{"formula": "NbVMo2", "sg": "Fm-3m", "xc": "DFT (LDA)", "elastic constant C44 [GPa]": 65.49, "Poisson's ratio (Hill average)": 0.342, "longitudinal speed of sound in a polycrystal [km/s]": 6.190, "transverse speed of sound in a polycrystal [km/s]": 3.034, "elastic Debye temperature [K]": 413.1}
{"formula": "Be4Se3O", "sg": "P-43m", "case": "+2% uniaxial strain along [110], other dimensions held", "xc": "DFT-PBEsol", "lowest optical phonon at the zone centre (negative if imaginary) [cm⁻¹]": 142.5, "mean electronic relative permittivity": 6.157, "long-wavelength refractive index (mean over directions)": 2.481}
{"formula": "AlAg", "sg": "P213", "xc": "DFT-PBEsol", "remark": "without LO-TO splitting", "highest zone-center phonon frequency [cm⁻¹]": 281}
{"formula": "Al4PAs2Sb", "sg": "R3m", "case": "+1% uniaxial strain along [0001]", "xc": "PET-MAD-S 1.6 (machine-learned potential)", "energy relative to the unstrained cell [meV/atom]": 0.839, "uniaxial stress, positive in tension [GPa]": 1.162}
{"formula": "NbRu5Al4", "sg": "P4/mmm", "xc": "DFT-PBEsol", "elastic constant C33 [GPa]": 370.6, "elastic constant C44 [GPa]": 114.0, "Poisson's ratio (Hill average)": 0.284, "longitudinal speed of sound in a polycrystal [km/s]": 6.613, "transverse speed of sound in a polycrystal [km/s]": 3.630, "elastic Debye temperature [K]": 503.4}
{"formula": "TiIr", "sg": "Cmcm", "case": "on the lattice of VIr", "xc": "DFT-r2SCAN", "electron-phonon coupling constant λ": 0.420, "electrons' mean free path at 300 K [nm]": 7.299}
{"formula": "CaBa2B2Se5S", "sg": "P1", "xc": "DFT-HSE06", "volume [Å³ per atom]": 27}
{"formula": "IrLiCs2O6", "sg": "Fm-3m", "xc": "DFT-HSE06", "volume [Å³ per atom]": 16}
{"formula": "ordered NbAs0.25P0.75", "sg": "C2", "case": "-1.5% biaxial strain in the (001) plane", "xc": "DFT-PBEsol", "density of states within about 0.2 eV of the Fermi level [states/eV per atom]": 0.106, "energy relative to the unstrained cell [meV/atom]": 10.48, "mean in-plane stress, positive in tension [GPa]": -7.282}
{"formula": "RhYLiSb", "sg": "F-43m", "xc": "DFT (LDA)", "formation energy [eV per atom]": -0.9}
{"formula": "W4Se5STe2", "sg": "Cm", "xc": "r2SCAN+rVV10", "density [g/cm³]": 9.032, "mean distance to the nearest neighbour [Å]": 2.532, "lattice constant a [Å]": 27.61, "lattice constant b [Å]": 3.338, "lattice constant c [Å]": 5.768, "β of the conventional cell [°]": 101.3}
{"formula": "Co2BaB2", "sg": "I4/mmm", "xc": "DFT-r2SCAN", "formation energy [eV per atom]": -0.2}